the overall Mo(s) deposition reaction from Mo(C6H6)2(g) and 6 NH3(g), releasing C6H6(g), 6 HCN(g) and 9 H2(g) was studied in optB88-vdW//rev-vdW-DF2 (remark: this method missed its lab check, putting depositions too far uphill), where its ZPE-uncorrected reaction energy (electronic energies only) equals 10.73 eV, its reaction Gibbs energy at 200 °C with all gaseous species at partial pressures of 1 bar equals 2.68 eV, its reaction Gibbs energy at 300 °C with all gaseous species at partial pressures of 1 bar equals 1.43 eV and its reaction Gibbs energy at 400 °C with all gaseous species at partial pressures of 1 bar equals 0.17 eV.
Within rev-vdW-DF2, the reaction Ni(iPr-dad)2(g) + 4 H2(g) → Ni(s) + 2 CH3CHCH2(g) + 4 HCN(g) + 6 CH4(g) (iPr-dad: 1,4-diisopropyl-1,4-diazabutadiene) (remark: this method missed its lab check, putting depositions too far uphill) is found to have a ZPE-uncorrected reaction energy (electronic energies only) of 2.76 eV, a reaction Gibbs energy at 200 °C with all gaseous species at partial pressures of 1 bar of -3.42 eV, a reaction Gibbs energy at 300 °C with all gaseous species at partial pressures of 1 bar of -4.66 eV and a reaction Gibbs energy at 400 °C with all gaseous species at partial pressures of 1 bar of -5.88 eV.
the reaction MoI4(g) + 10/3 SiH3CH3(g) → MoSi2(s) + 4/3 SiI3CH3(g) + 4 H2(g) + 2 CH4(g) was studied in r2SCAN+rVV10//rev-vdW-DF2 (remark: this method missed its lab check, putting depositions too far uphill), where its ZPE-uncorrected reaction energy (electronic energies only) equals -4.06 eV, its reaction Gibbs energy at 200 °C with all gaseous species at partial pressures of 1 bar equals -5.23 eV, its reaction Gibbs energy at 300 °C with all gaseous species at partial pressures of 1 bar equals -5.46 eV and its reaction Gibbs energy at 400 °C with all gaseous species at partial pressures of 1 bar equals -5.70 eV.
Within RPBE//rev-vdW-DF2, the reaction Co(iPr-dad)2(g) + 10 H2(g) → Co(s) + 4 HCN(g) + 12 CH4(g) (iPr-dad: 1,4-diisopropyl-1,4-diazabutadiene) (remark: this method missed its lab check, putting depositions too far uphill) is found to have a ZPE-uncorrected reaction energy (electronic energies only) of -6.82 eV, a reaction Gibbs energy at 200 °C with all gaseous species at partial pressures of 1 bar of -10.78 eV, a reaction Gibbs energy at 300 °C with all gaseous species at partial pressures of 1 bar of -11.74 eV and a reaction Gibbs energy at 400 °C with all gaseous species at partial pressures of 1 bar of -12.66 eV.
the reaction Ru(EtCp)(dmpd)(g) + 25 H2O(g) → Ru(s) + 11 CO2(g) + 3 CO(g) + 35 H2(g) (dmpd: 2,4-dimethylpentadienyl) was studied in rev-vdW-DF2 (remark: this method missed its lab check, putting depositions too far uphill), where its ZPE-uncorrected reaction energy (electronic energies only) equals 15.94 eV, its reaction Gibbs energy at 200 °C with all gaseous species at partial pressures of 1 bar equals -2.83 eV, its reaction Gibbs energy at 300 °C with all gaseous species at partial pressures of 1 bar equals -5.42 eV and its reaction Gibbs energy at 400 °C with all gaseous species at partial pressures of 1 bar equals -8.09 eV.
the reaction W((CH3)3CN)2(N(CH3)2)2(g) + CH3CH2OH(g) → W(s) + 2 CH3NCH2(g) + CH3CHO(g) + 2 CH3CN(g) + 4 CH4(g) was studied in optB88-vdW//rev-vdW-DF2 (remark: this method missed its lab check, putting depositions too far uphill), where its ZPE-uncorrected reaction energy (electronic energies only) equals 3.85 eV, its reaction Gibbs energy at 200 °C with all gaseous species at partial pressures of 1 bar equals -1.95 eV, its reaction Gibbs energy at 300 °C with all gaseous species at partial pressures of 1 bar equals -3.02 eV and its reaction Gibbs energy at 400 °C with all gaseous species at partial pressures of 1 bar equals -4.07 eV.
Within r2SCAN+rVV10//rev-vdW-DF2, RhH(PF3)4(g) + 1/4 O2(g) → Rh(s) + 4 PF3(g) + 1/2 H2O(g) (remark: this method missed its lab check, putting depositions too far uphill) is found to have a ZPE-uncorrected reaction energy (electronic energies only) of 1.54 eV, a reaction Gibbs energy at 200 °C with all gaseous species at partial pressures of 1 bar of -1.06 eV, a reaction Gibbs energy at 300 °C with all gaseous species at partial pressures of 1 bar of -1.56 eV and a reaction Gibbs energy at 400 °C with all gaseous species at partial pressures of 1 bar of -2.06 eV.
Within optB88-vdW//rev-vdW-DF2, the reaction 1/2 [ScCl3]2(g) + 4 SiH3N(CH3)2(g) → ScSi(s) + 4 CH3NCH2(g) + 3 SiH3Cl(g) + 7/2 H2(g) (remark: this method missed its lab check, putting depositions too far uphill) is found to have a ZPE-uncorrected reaction energy (electronic energies only) of 7.25 eV, a reaction Gibbs energy at 200 °C with all gaseous species at partial pressures of 1 bar of 2.77 eV, a reaction Gibbs energy at 300 °C with all gaseous species at partial pressures of 1 bar of 2.00 eV and a reaction Gibbs energy at 400 °C with all gaseous species at partial pressures of 1 bar of 1.23 eV.
Within rev-vdW-DF2, the reaction Ni(EtCp)2(g) + Si2H6(g) → NiSi2(s) + EtCpH(g) + cyclo[C(CHCH3)CHCHCHCH](g) + 3 H2(g) (EtCpH: 1-ethylcyclopentadiene) (remark: this method missed its lab check, putting depositions too far uphill) is found to have a ZPE-uncorrected reaction energy (electronic energies only) of -1.28 eV, a reaction Gibbs energy at 200 °C with all gaseous species at partial pressures of 1 bar of -3.12 eV, a reaction Gibbs energy at 300 °C with all gaseous species at partial pressures of 1 bar of -3.46 eV and a reaction Gibbs energy at 400 °C with all gaseous species at partial pressures of 1 bar of -3.81 eV.